Compound, Symmetry, Method, Remark, ΔE_mix vs. Fm-3m Ba2NiMoO6 and Fm-3m Sr2NiMoO6 [meV/atom]
BaSrNiMoO6, F-43m, DFT (PBEsol), doubtful: the cell and its end members may not have kept one structure, 5.504